Calculated properties

Task: estimate the r2SCAN+rVV10//rev-vdW-DF2 result for the surface dissociation step CHOH* + * → HCO* + H* on Co/Si-terminated CoSi(100) (remark: the same calculation in rev-vdW-DF2 missed its lab check; the slab's lower magnetic state isn't used).
Answer: activation barrier from the adsorbed reactant 0.61 eV